DFT results

Compound  Symmetry  System  Method  Remark  Result
NiCa2Te4O10Cl2  P-1, triclinic  neutral chlorine-site vacancy, 38-atom host supercell  DFT (PBEsol)  -  total magnetization of the cell 3 μ_B; maximum spin magnetic moment on a single atom 1.454 μ_B
SnSr2O4  P4_2/ncm, tetragonal  carbon at the oxygen position (site 1 of 3), 1-in-16 replacement  DFT (PBEsol)  -  total magnetization of the cell 2 μ_B; maximum spin magnetic moment on a single atom 1.149 μ_B
SnCd2Br6  C2/m, monoclinic  neutral bromine-site vacancy (next to 1 Cd and 2 Sn), 36-atom host supercell  r²SCAN+D3(BJ)  -  total magnetization of the cell 1 μ_B; maximum spin magnetic moment on a single atom 0.177 μ_B
Pb3O4  Pbam, orthorhombic  niobium at the lead position (site 1 of 2), 1-in-12 replacement  r²SCAN+rVV10  doubtful  total magnetization of the cell 0.500 μ_B; maximum spin magnetic moment on a single atom 0.106 μ_B
Cs2Sr2PAs  P4mm  neutral Cs vacancy (next to 1 P), 24-atom cell  r2SCAN meta-GGA  -  total magnetization of the cell 0.924 μ_B; maximum spin magnetic moment on a single atom 0.123 μ_B
Ga2Se2Te  I4_1md, tetragonal  arsenic at the tellurium position, 1-in-6 replacement  r2SCAN meta-GGA  -  total magnetization of the cell 1 μ_B; maximum spin magnetic moment on a single atom 0.450 μ_B
ZrHf3S7Se  Pm, monoclinic  niobium at the hafnium position (site 2 of 3), 1-in-6 replacement  r²SCAN+rVV10  doubtful  total magnetization of the cell 1 μ_B; maximum spin magnetic moment on a single atom 0.602 μ_B
LiNbO3-type MgTiO3  R3c  V substituting for Ti, 1 in 8  TASK  -  total magnetization of the cell 1 μ_B; maximum spin magnetic moment on a single atom 1.080 μ_B
Y3Sc4InN8  Cm  neutral Sc vacancy (site 1 of 4), 32-atom cell  HSE06 hybrid DFT  doubtful  total magnetization of the cell 3 μ_B
Al2Ru  Fddd, orthorhombic  calcium at the ruthenium position, 1-in-8 replacement  DFT (PBEsol)  doubtful  total magnetization of the cell 0.154 μ_B; maximum spin magnetic moment on a single atom 0.015 μ_B
ordered inverse spinel TiMg2O4  -  vanadium at the magnesium position (6-fold site), 1-in-8 replacement  r2SCAN meta-GGA  -  total magnetization of the cell 3 μ_B; maximum spin magnetic moment on a single atom 2.013 μ_B
ZnHg2MgTe4  R3m, rhombohedral  bismuth at the tellurium position (next to 3 Hg and 1 Zn), 1-in-16 replacement  DFT-LDA  doubtful: the moment doesn't fit the electron count, so bands are partly filled on this k-mesh  total magnetization of the cell 0.561 μ_B; maximum spin magnetic moment on a single atom 0.172 μ_B
MnSe  I-4m2, tetragonal  neutral selenium-site vacancy, 32-atom host supercell  DFT (PBEsol)  -  total magnetization of the cell 0.000 μ_B; maximum spin magnetic moment on a single atom 4.132 μ_B
NiMnF6  R-3, rhombohedral  neutral nickel-site vacancy, 32-atom host supercell  r2SCAN meta-GGA  -  total magnetization of the cell 17.96 μ_B; maximum spin magnetic moment on a single atom 2.639 μ_B
L12 Ni3Fe  Pm-3m  Re substituting for Ni, 1 in 24  r2SCAN meta-GGA  doubtful  total magnetization of the cell 39.52 μ_B
TiPb3O5  P2_1, monoclinic  lithium at the lead position (site 2 of 3), 1-in-12 replacement  r2SCAN meta-GGA  -  total magnetization of the cell 1 μ_B
monoclinic WO3  P21/c  Al substituting for W (site 2 of 2), 1 in 8  DFT (PBEsol)  -  total magnetization of the cell 3 μ_B
Ti2GeO6  P4_2/mnm, tetragonal  bismuth at the titanium position, 1-in-8 replacement  DFT (PBEsol)  doubtful  total magnetization of the cell 0.333 μ_B; maximum spin magnetic moment on a single atom 0.059 μ_B
ZrNb3O6  R-3  Hf substituting for Nb, 1 in 12  r2SCAN meta-GGA  -  total magnetization of the cell 1 μ_B; maximum spin magnetic moment on a single atom 0.126 μ_B
half-Heusler TiPtGe  F-43m  Cr substituting for Ti, 25% Cr  r2SCAN meta-GGA  -  total magnetization of the cell 2 μ_B; maximum spin magnetic moment on a single atom 3.169 μ_B
Al3Ga5P2As6  Pm, monoclinic  neutral phosphorus-site vacancy (next to 2 Al and 2 Ga), 32-atom host supercell  HSE06 hybrid DFT  doubtful  total magnetization of the cell 0.000 μ_B; maximum spin magnetic moment on a single atom 0.000 μ_B
beta-PbO2  P42/mnm  Lu substituting for Pb, 12.5% Lu  r2SCAN meta-GGA  -  total magnetization of the cell 0.926 μ_B; maximum spin magnetic moment on a single atom 0.144 μ_B
Be2NaRb3F8  P-3m1, trigonal  lithium at the beryllium position, 25% Li doping  TASK  -  total magnetization of the cell 1 μ_B; maximum spin magnetic moment on a single atom 0.233 μ_B
spinel V2MgO4  -  rhenium at the magnesium position, 1-in-4 replacement  HSEsol  not the ground state  total magnetization of the cell 17 μ_B; maximum spin magnetic moment on a single atom 2.229 μ_B